DFT (r2SCAN) run on tetragonal Ag1 Hf1 Zr1 [I4mm], (100) face, t_film = 4.8 Å finished: mean distance to the nearest neighbour = 2.890 Å, distance between the film's outermost nuclei = 3.599 Å, shortest distance between two atoms = 2.801 Å
DFT (r2SCAN) run on orthorhombic La2 Pd2 Rh1 Sn3 Y1 [Amm2], (010) face, t_film = 13.1 Å finished: mean distance to the nearest neighbour = 2.833 Å, distance between the film's outermost nuclei = 11.65 Å, shortest distance between two atoms = 2.719 Å
DFT (r2SCAN) run on trigonal Al1 Co2 Si2 [P-3m1], (10-10) face, t_film = 6.7 Å finished: mean distance to the nearest neighbour = 2.259 Å, distance between the film's outermost nuclei = 5.515 Å, shortest distance between two atoms = 2.246 Å
DFT (r2SCAN) run on orthorhombic Nb1 Sb1 Zr1 [Pnma], (100) face, t_film = 7.3 Å finished: mean distance to the nearest neighbour = 2.776 Å, distance between the film's outermost nuclei = 5.839 Å, shortest distance between two atoms = 2.687 Å
DFT (r2SCAN) run on orthorhombic Ba1 Bi5 [Immm], (100) face, t_film = 10.1 Å finished: mean distance to the nearest neighbour = 3.177 Å, distance between the film's outermost nuclei = 7.394 Å, shortest distance between two atoms = 3.005 Å
DFT (r2SCAN) run on rhombohedral Au1 Ba1 Ga2 [R-3m], (11-20) face, t_film = 8.8 Å finished: mean distance to the nearest neighbour = 2.788 Å, distance between the film's outermost nuclei = 7.162 Å, shortest distance between two atoms = 2.576 Å
DFT (r2SCAN) run on Y5ZrN6 [C2/m], (010) surface, 15.3 Å film finished: mean distance to the nearest neighbour = 2.299 Å, distance between the film's outermost nuclei = 13.53 Å, shortest distance between two atoms = 2.096 Å
DFT-PBEsol run on hexagonal tin telluride [P63/mmc], (11-20) face, t_film = 10.8 Å finished: mean distance to the nearest neighbour = 3.056 Å, distance between the film's outermost nuclei = 8.358 Å, shortest distance between two atoms = 3.019 Å